Computed values

When amorphous silicon magnesium oxynitride (Mg/(Si+Mg) = 0.09, N/(N+O) = 0.6) is calculated with r²SCAN+rVV10 (remark: a learned potential made the glass; this method failed its lab check; its conductivities tend to be low), the Allen-Feldman thermal conductivity at 300 K is 1.19 W/(m K) and the thermal diffusivity at 300 K is 0.586 mm²/s.
We ran r²SCAN+rVV10 on a-Hf0.92Nb0.08O2.04 (remark: a learned potential made the glass; this method failed its lab check; its conductivities tend to be low) and found that its Allen-Feldman thermal conductivity at 300 K is 0.873 W/(m K) and its thermal diffusivity at 300 K is 0.342 mm²/s.
When a-Ge0.33Te0.4Se0.27 is calculated with r²SCAN+rVV10 (remark: a learned potential made the glass; this method failed its lab check; its conductivities tend to be low), the Allen-Feldman thermal conductivity at 300 K is 0.132 W/(m K) and the thermal diffusivity at 300 K is 0.107 mm²/s.
We ran r²SCAN+rVV10 on a-Si–B–N (23 at.% Si, 58 at.% B and 19 at.% N, density 2.611 g/cm³) (remark: a learned potential made the glass; this method failed its lab check; its conductivities tend to be low) and found that its Allen-Feldman thermal conductivity at 300 K is 1.14 W/(m K) and its thermal diffusivity at 300 K is 0.486 mm²/s.
We ran r²SCAN+rVV10 on amorphous Ge60Ta40 oxide (remark: a learned potential made the glass; this method failed its lab check; its conductivities tend to be low) and found that its Allen-Feldman thermal conductivity at 300 K is 0.576 W/(m K) and its thermal diffusivity at 300 K is 0.284 mm²/s.
We ran r²SCAN+rVV10 on amorphous Zr53Si47 oxide (remark: a learned potential made the glass; this method failed its lab check; its conductivities tend to be low) and found that its Allen-Feldman thermal conductivity at 300 K is 0.764 W/(m K) and its thermal diffusivity at 300 K is 0.370 mm²/s.
We ran r²SCAN+rVV10 on amorphous Nb11Te89 oxide (remark: a learned potential made the glass; this method failed its lab check; its conductivities tend to be low) and found that its Allen-Feldman thermal conductivity at 300 K is 0.530 W/(m K) and its thermal diffusivity at 300 K is 0.256 mm²/s.
When a-Zr0.61Si0.39O2 is calculated with r²SCAN+rVV10 (remark: a learned potential made the glass; this method failed its lab check; its conductivities tend to be low), the Allen-Feldman thermal conductivity at 300 K is 0.848 W/(m K) and the thermal diffusivity at 300 K is 0.383 mm²/s.
We ran r²SCAN+rVV10 on a-Si–C (19 at.% Si and 81 at.% C, density 2.140 g/cm³) (remark: a learned potential made the glass; this method failed its lab check; its conductivities tend to be low) and found that its Allen-Feldman thermal conductivity at 300 K is 1.11 W/(m K) and its thermal diffusivity at 300 K is 0.668 mm²/s.
We ran r²SCAN+rVV10 on a-Ti0.4Al0.33Hf0.27O1.835 (remark: a learned potential made the glass; this method failed its lab check; its conductivities tend to be low) and found that its Allen-Feldman thermal conductivity at 300 K is 1.02 W/(m K) and its thermal diffusivity at 300 K is 0.401 mm²/s.
When amorphous Ge42As7Te29Se22 is calculated with r²SCAN+rVV10 (remark: a learned potential made the glass; this method failed its lab check; its conductivities tend to be low), the Allen-Feldman thermal conductivity at 300 K is 0.161 W/(m K) and the thermal diffusivity at 300 K is 0.119 mm²/s.
When amorphous Ta52Ga26Bi22 oxide is calculated with r²SCAN+rVV10 (remark: a learned potential made the glass; this method failed its lab check; its conductivities tend to be low), the Allen-Feldman thermal conductivity at 300 K is 0.610 W/(m K) and the thermal diffusivity at 300 K is 0.277 mm²/s.
We ran r²SCAN+rVV10 on a-Ge0.05Te0.64Se0.31 (remark: a learned potential made the glass; this method failed its lab check; its conductivities tend to be low) and found that its Allen-Feldman thermal conductivity at 300 K is 0.138 W/(m K) and its thermal diffusivity at 300 K is 0.117 mm²/s.
When a-Al0.55Ti0.3Y0.15O1.65 is calculated with r²SCAN+rVV10 (remark: a learned potential made the glass; this method failed its lab check; its conductivities tend to be low), the Allen-Feldman thermal conductivity at 300 K is 1.20 W/(m K) and the thermal diffusivity at 300 K is 0.479 mm²/s.
When amorphous Sn58In24Mg18 oxide is calculated with r²SCAN+rVV10 (remark: a learned potential made the glass; this method failed its lab check; its conductivities tend to be low), the Allen-Feldman thermal conductivity at 300 K is 0.841 W/(m K) and the thermal diffusivity at 300 K is 0.335 mm²/s.
When a-Ge0.36Sb0.31Te0.33 is calculated with r²SCAN+rVV10 (remark: a learned potential made the glass; this method failed its lab check; its conductivities tend to be low), the Allen-Feldman thermal conductivity at 300 K is 0.173 W/(m K) and the thermal diffusivity at 300 K is 0.131 mm²/s.
We ran r²SCAN+rVV10 on a-Hf0.95La0.05O1.98 (remark: a learned potential made the glass; this method failed its lab check; its conductivities tend to be low) and found that its Allen-Feldman thermal conductivity at 300 K is 0.832 W/(m K) and its thermal diffusivity at 300 K is 0.333 mm²/s.
When amorphous In66Zn34 oxide is calculated with r²SCAN+rVV10 (remark: a learned potential made the glass; this method failed its lab check; its conductivities tend to be low), the Allen-Feldman thermal conductivity at 300 K is 0.765 W/(m K) and the thermal diffusivity at 300 K is 0.303 mm²/s.
We ran r²SCAN+rVV10 on a-Si0.22Se0.78 (remark: a learned potential made the glass; this method failed its lab check; its conductivities tend to be low) and found that its Allen-Feldman thermal conductivity at 300 K is 0.135 W/(m K) and its thermal diffusivity at 300 K is 0.113 mm²/s.
We ran r²SCAN+rVV10 on a-Si0.58Zn0.27La0.15O1.655 (remark: a learned potential made the glass; this method failed its lab check; its conductivities tend to be low) and found that its Allen-Feldman thermal conductivity at 300 K is 0.637 W/(m K) and its thermal diffusivity at 300 K is 0.310 mm²/s.
We ran r²SCAN+rVV10 on amorphous Hf68Zr17Al10Si5 oxide (remark: a learned potential made the glass; this method failed its lab check; its conductivities tend to be low) and found that its Allen-Feldman thermal conductivity at 300 K is 0.874 W/(m K) and its thermal diffusivity at 300 K is 0.341 mm²/s.
When a-Al0.55Si0.26P0.19O1.82 is calculated with r²SCAN+rVV10 (remark: a learned potential made the glass; this method failed its lab check; its conductivities tend to be low), the Allen-Feldman thermal conductivity at 300 K is 0.990 W/(m K) and the thermal diffusivity at 300 K is 0.487 mm²/s.
When a-ZrHfOx (Zr:Hf = 87:13) is calculated with r²SCAN+rVV10 (remark: a learned potential made the glass; this method failed its lab check; its conductivities tend to be low), the Allen-Feldman thermal conductivity at 300 K is 1.05 W/(m K) and the thermal diffusivity at 300 K is 0.409 mm²/s.
We ran r²SCAN+rVV10 on amorphous Sb14Si10Te61Se15 (remark: a learned potential made the glass; this method failed its lab check; its conductivities tend to be low) and found that its Allen-Feldman thermal conductivity at 300 K is 0.132 W/(m K) and its thermal diffusivity at 300 K is 0.115 mm²/s.